Calculated properties

Formula	Symmetry	Functional	me* [m_0]
C14H14BrN	P-1	r2SCAN+rVV10	3.30